Computed values

When a neutral Cu interstitial in CdHgS2 (space group I-42d) (32-atom cell, from the pure elements) is calculated with hybrid DFT (HSE06) (remark: doubtful: it includes the strain energy of another functional's geometry), the defect formation energy is 1.50 eV.
We ran DFT (PBEsol) on a neutral missing Sr atom (11-fold site) in Sr6ZnBi2 (space group P31m) (27-atom host supercell, chemical potentials taken from the elemental phases) and found that its defect formation energy is 0.84 eV.
We ran DFT (r2SCAN) on a neutral missing Ti atom (13-fold site) in Ti6CoGa2 (space group P-62m) (27-atom host supercell, chemical potentials taken from the elemental phases) and found that its defect formation energy is 2.69 eV.
We ran DFT (PBEsol) on a neutral missing Zr atom (next to 1 La and 11 Zr) in LaZr8 (space group I4/mmm) (27-atom simulation cell, Zr-rich chemical potentials) and found that its defect formation energy is 1.42 eV.
When a neutral missing O atom (site 2 of 3) in Sc6O5 (space group C2/m) (33-atom simulation cell, O-rich chemical potentials) is calculated with DFT (PBEsol), the defect formation energy is 6.20 eV.
When a neutral missing Cs atom in Cs2Hg3Se4 (space group C2/m) (36-atom host supercell, chemical potentials taken from the elemental phases) is calculated with DFT (LDA) (remark: doubtful: it includes the strain energy of another functional's geometry), the defect formation energy is 3.04 eV.
We ran DFT (r2SCAN) on a neutral N interstitial in LaAl2Si2 (space group P-3m1) (45-atom cell, from the pure elements) and found that its defect formation energy is -0.91 eV.
When a neutral missing Rh atom in CaRh3Sn2 (space group P6mm) (36-atom host supercell, chemical potentials taken from the elemental phases) is calculated with DFT (PBEsol), the defect formation energy is 1.11 eV.
When a neutral missing Mg atom in SrMg2WN4 (space group Pmn21) (32-atom host supercell, chemical potentials taken from the elemental phases) is calculated with DFT (LDA) (remark: doubtful: it includes the strain energy of another functional's geometry), the defect formation energy is 6.41 eV.
When a neutral missing B atom (site 2 of 2) in VCrB2 (space group Amm2) (28-atom host supercell, chemical potentials taken from the elemental phases) is calculated with hybrid DFT (HSE06) (remark: doubtful: it includes the strain energy of another functional's geometry), the defect formation energy is 2.30 eV.
When a neutral Pd-on-Ga antisite in MgPdGa (space group I4mm) (27-atom cell, from the pure elements) is calculated with PET-MAD-S 1.6 (machine-learned potential), the defect formation energy is -0.78 eV.
We ran hybrid DFT (HSE06) on a neutral missing Pd atom in MoPd4 (space group I4/m) (30-atom simulation cell, Pd-rich chemical potentials) (remark: doubtful: it includes the strain energy of another functional's geometry) and found that its defect formation energy is 2.00 eV.
We ran rev-vdW-DF2 on neutral vanadium on the Ge site in V6Ge2P (space group P31m) (27-atom host supercell, chemical potentials taken from the elemental phases) (remark: doubtful: it includes the strain energy of another functional's geometry) and found that its defect formation energy is 1.06 eV.
We ran DFT (LDA) on neutral As on the Al site (site 4 of 4) in Al6AsSb5 (space group Pmm2) (48-atom host supercell, chemical potentials taken from the elemental phases) (remark: doubtful: it includes the strain energy of another functional's geometry) and found that its defect formation energy is 1.50 eV.
When a neutral missing Zr atom (16-fold site) in Zr4ZnO2 (space group P21/m) (28-atom host supercell, chemical potentials taken from the elemental phases) is calculated with r2SCAN+SOC (remark: doubtful: it includes the strain energy of another functional's geometry), the defect formation energy is 2.24 eV.
When a neutral missing Mo atom in Zr3Nb2MoN6 (space group P-6m2) (48-atom host supercell, chemical potentials taken from the elemental phases) is calculated with DFT (r2SCAN), the defect formation energy is 0.67 eV.